First-principles data

crystal, case, theory, remark, result
fluorinated α-Al2O3(0001) with 15.3 F/nm², "reaction AlI* + 2 F* → Al vacancy + AlF2I(g) at a top Al atom (originally bonded to 3 O and 3 F), 1.37 nm² cell", HSE06-D3(BJ)//r²SCAN+rVV10, not checked against measurements, desorption energy (E_des) of the etch product 3.28 eV
polar orthorhombic ZrO2 (space group 29) with cation-site Mg at 3.12% and compensating O vacancies on 1.56% of the O sublattice, "clamped to the polar phase's (111) plane at +2% biaxial strain, in its own lowest orientation, one quasi-random Zr31MgO63 cell", HSE06 on r²SCAN+rVV10 geometries, not checked against measurements, ΔE vs. polar Pca21 film 0.0 meV per formula unit
"H_i near the SiO2/Si0.75Ge0.25(110) interface, Si0.75Ge0.25 strained to Si", "0.1 Å into the Si0.75Ge0.25 from interface 2, bonded to 2 Si at charge +1, bonded to 1 Si at charge -1", DFT (r2SCAN), one site in one model; its depth differs with its charge; the same calculation in HSE06 missed its lab check, (+1/-1) charge transition level above the VBM of Si0.75Ge0.25 0.22 eV
Pb segregated at the Σ9 (221)[1-10] symmetric tilt grain boundary in fcc Cu, one solute atom per 0.77 nm², DFT (r2SCAN), not checked against measurements, "solute energy at the most stable free-surface site on either side of the fracture, relative to substitutional solution in bulk Cu (negative = segregates) -2.58 eV"